DFT results

| Formula | Theory | Result |
|---|---|---|
| Σ13(510) Mo GB (variant 2) with V_Mo at the loose site plus V_Mo at the tight site | PET-MAD (a learned potential) | grain boundary segregation energy per defect -2.62 eV; E_GB 2.05 J m-2; excess free volume 0.231 Å |
| O2 interacting with the -3%-strained Os(0001) slab carrying 3/4 ML of chemisorbed oxygen | r2SCAN (VASP, free layers: 2, layers: 4) | barrier to O2 dissociation 0.98 eV; O2 dissociative adsorption energy E_ads -2.00 eV; work function before O2 adsorption 6.09 eV |
| P_Si at the a-Ti0.50Si0.50/Si contact (plane 5, site 1, 4 Si neighbours, sample 17) | r2SCAN (VASP, relaxed, k points: 6) | impurity segregation energy from the bulk -0.394 eV; ΔSBH for electrons -0.801 eV; volume increase due to the dopant -3.08 Å³ |
| As for Si in plane 3 (site 1, with 3 Ge and 1 Si as neighbours) at a contact of amorphous Ti0.50(Si,Ge)0.50 on Si0.5Ge0.5, sample 7 | r2SCAN meta-GGA | volume increase due to the dopant 2.95 Å³; E_res after dopant removal 0.00011 eV; residual volume change after dopant removal (absolute value) 0.11 Å³ |